We ran PET-OMat-S (machine-learned potential) on C1 Mn1 N2 [P63/mmc] (remark: not the ground state) and found that its volume is 11.7 Å³ per atom.
We ran LDA (VWN) on Mn1 S2 [Fmm2] and found that its net spin moment is 0.42 Bohr magnetons per atom.
We ran PET-OMat-S (machine-learned potential) on Co2 Fe1 N1 Pd1 [P4/mmm] and found that its volume is 11.1 Å³ per atom.
We ran PET-OMat-S (machine-learned potential) on Au1 Ca1 Fe1 Si2 [I-4m2] (remark: not the ground state) and found that its formation energy per atom is -0.42 eV/atom.